First-principles data

the reaction CH3OH* → CH3* + OH* on Mo(321) precovered with 2.7 CH2CHCH2 per nm², 1.11 nm² cell; RPBE//rev-vdW-DF2 (remark: a structure isn't fully relaxed; any barrier to entering the layer is left out); transition-state energy relative to the gas-phase reactant 0.89 eV
reaction chd* → cyclo[CH2CHCHCHCHCH]* + H* on Ru(0001) precovered with 1.3 dmbd per nm², 1.59 nm² cell, chd: 1,3-cyclohexadiene, dmbd: 2,3-dimethylbutadiene; optB88-vdW//rev-vdW-DF2 (remark: the same calculation in rev-vdW-DF2 missed its lab check on clean surfaces' barriers; any barrier to entering the layer is left out); transition-state energy relative to the gas-phase reactant -1.91 eV